Computed values

According to DFT-r2SCAN, Heusler Co2FeSn (Fm-3m) has a unscreened plasma energy of free electrons of 6.06 eV, a lowest plasmon of 1.14 eV, a width of clear window above plasmon of 0.07 eV, a plasmonic quality −ε1/ε2 at 633 nm of 0.24, a sunlight absorbed by an opaque piece of 41 % and a daylight through a 10 nm film of 27 %.

According to DFT-r2SCAN, DyAlO₃ (#62) has a mean Bader charge (Dy) of 2.19 e, a mean Bader charge (Al) of 2.59 e and a mean Bader charge (O) of -1.60 e.

At the DFT-r2SCAN level, Mg₃RhAu₂In₃ (#189) shows a states at the Fermi level per eV per atom of its element (Rh 4d) of 0.47, a states at the Fermi level per eV per atom of its element (Au 5d) of 0.040, a states at the Fermi level per eV per atom of its element (In 5s) of 0.064 and a states at the Fermi level per eV per atom of its element (In 5p) of 0.36.

At the r2SCAN+rVV10 shifted to the HSE06 gap level, K4OSe (P21/c) shows a calculated onset above band gap of 0.23 eV, an onset of direct absorption at 10 per μm of 3.78 eV, a direct absorption at 589 nm of 0.00 per μm and an efficiency of an ideal solar cell 0.5 μm thick by direct absorption of 9.0 %.

At the DFT-r2SCAN level, MgZrO₃ (#62) shows a quadrupole coupling size (Zr) of 33.8 MHz and a highest NQR line (Zr) of 10.0 MHz.

At the DFT-r2SCAN level, CaLa₃Al₈ (#160) shows a states at the Fermi level per eV per atom of its element (Ca 3d) of 0.51, a states at the Fermi level per eV per atom of its element (La 5d) of 0.99, a states at the Fermi level per eV per atom of its element (La 4f) of 0.12 and a states at the Fermi level per eV per atom of its element (Al 3p) of 0.45.

At the DFT-r2SCAN level, Cu4Zn5Ga (C2/m) shows an interband ε2 (0.5 eV) of 89, an interband ε2 (0.75 eV) of 71, an interband ε2 (1 eV) of 48, an interband ε2 (1.25 eV) of 31, an interband ε2 (1.5 eV) of 27 and an interband ε2 (2 eV) of 16.

According to DFT-r2SCAN, La₃Au₄Ga₂ (#12) has a colour CIELAB (L*) of 79, a colour CIELAB (a*) of 1, a colour CIELAB (b*) of 10 and a colour CIELAB (C*) of 10.